DFT results

Q: What does r²SCAN+rVV10 give for the (201) surface of InAl₂BiSb₂ (indium aluminum bismuth antimonide) in P4̄m2 (remark: may be polar)?
A: The surface energy is 0.70 J/m2.

Q: What does r²SCAN+rVV10 give for the (310) surface of YIn₁₁N₁₂ (yttrium indium nitride) in Pmc2₁?
A: The surface energy is 1.69 J/m2.

Task: estimate the DFT (r2SCAN) result for the (101) surface of NdMnB₄ (neodymium manganese boride) in Pbam.
Answer: surface energy 2.15 J/m2

Task: estimate the DFT (r2SCAN) result for the (110) surface of Os7Ga12Al12 in Pm-3 (remark: may be polar).
Answer: surface energy 1.50 J/m2

Q: What does DFT (r2SCAN) give for the (211) surface of Mg₂Zr₇O₁₆ (magnesium zirconium oxide) in P1̄?
A: The surface energy is 1.03 J/m2.

Q: What does r²SCAN+D4 give for the (100) surface of TiSe₅ (titanium selenide) in P2₁/m?
A: The surface energy is 0.07 J/m2.

Task: estimate the DFT (r2SCAN) result for the (022̄1) surface of CaNd₃Sc₄Te₈ (calcium neodymium scandium telluride) in P3̄m1.
Answer: surface energy 0.76 J/m2

Q: What does DFT (r2SCAN) give for the (001) surface of B2AsP in I-42d?
A: The surface energy is 2.02 J/m2.

Task: estimate the r²SCAN+rVV10 result for the (011̄) surface of Cs₂TlSb₇ (cesium thallium antimonide) in P1̄.
Answer: surface energy 0.17 J/m2

Q: What does DFT (r2SCAN) give for the (011̄5) surface of WO₃ (tungsten oxide) in R3c (remark: perhaps lowered by a distortion)?
A: The surface energy is 0.69 J/m2.

Q: What does r²SCAN+rVV10 give for the (001) surface of BaAlON in Pbca?
A: The surface energy is 1.06 J/m2.

Task: estimate the DFT (r2SCAN) result for the (105) surface of SrTiPd₂Sb₂ (strontium titanium palladium antimonide) in I4̄2d (remark: may be polar).
Answer: surface energy 0.88 J/m2

Q: What does DFT (r2SCAN) give for the (213̄0) surface of CrV₃N₄ (chromium vanadium nitride) in P6̄m2 (spin polarization neglected)?
A: The surface energy is 3.31 J/m2.

Q: What does DFT (r2SCAN) give for the (110) surface of Pd₂H₃ (palladium hydride) in Fdd2?
A: The surface energy is 0.37 J/m2.

Q: What does DFT (r2SCAN) give for the (041) surface of LiCoB4 in Pbam?
A: The surface energy is 1.96 J/m2.

Task: estimate the DFT (r2SCAN) result for the (001) surface of YZr₂N₃ (yttrium zirconium nitride) in I4/mmm.
Answer: surface energy 1.35 J/m2

Task: estimate the DFT (r2SCAN) result for the (511) surface of CaTe2 in Pa-3 (remark: may be polar).
Answer: surface energy 0.44 J/m2

Task: estimate the DFT (r2SCAN) result for the (211) surface of Mg₂Hf₃O₈ (magnesium hafnium oxide) in P4₃32.
Answer: surface energy 1.62 J/m2

Q: What does r²SCAN+rVV10 give for the (101) surface of Cd3In4Al in I4/mmm?
A: The surface energy is 0.56 J/m2.

Task: estimate the DFT (r2SCAN) result for Li₅AgIn₄Al₂Te₁₂(105) surface in I4̄.
Answer: surface energy 0.37 J/m2

Q: What does DFT (r2SCAN) give for the (101) surface of Ta₂W₂B (tantalum tungsten boride) in Cmcm?
A: The surface energy is 3.29 J/m2.

Task: estimate the DFT (r2SCAN) result for the (110) surface of HfW₂N₄ (hafnium tungsten nitride) in Pmc2₁.
Answer: surface energy 2.53 J/m2

Task: estimate the r²SCAN+rVV10 result for the (101̄7) surface of ThMg₄As₄ (thorium magnesium arsenide) in R3̄m.
Answer: surface energy 0.73 J/m2

Task: estimate the DFT (r2SCAN) result for BiSbTe₄(112̄0) surface in P3m1.
Answer: surface energy 0.39 J/m2

Q: What does DFT (r2SCAN) give for YHfONS(112̄0) surface in P3m1?
A: The surface energy is 1.37 J/m2.

Q: What does DFT (r2SCAN) give for the (104) surface of Ir-Al compound Ir₅Al₃ in P4/mmm?
A: The surface energy is 1.93 J/m2.

Q: What does DFT (r2SCAN) give for LaFe₆Pt₂TlSb₂₄(101̄1) surface in R3̄ (spin polarization neglected) (remark: may be polar)?
A: The surface energy is 0.85 J/m2.

Q: What does DFT (r2SCAN) give for the (111) surface of Hg2WO4 in C2/c?
A: The surface energy is 0.42 J/m2.

Q: What does r²SCAN+rVV10 give for CdZnIn₄Sn₂As₈(112̄) surface in C2?
A: The surface energy is 0.71 J/m2.

Q: What does DFT (r2SCAN) give for the (20-3) surface of Hf5Zr2N2 in C2/m?
A: The surface energy is 1.68 J/m2.

Q: What does DFT (r2SCAN) give for the (111) surface of V₂C (vanadium carbide) in Pnma?
A: The surface energy is 3.21 J/m2.

Task: estimate the DFT (r2SCAN) result for the (101̄0) surface of NiPdSi (nickel palladium silicide) in P6̄2m (spin polarization neglected).
Answer: surface energy 1.90 J/m2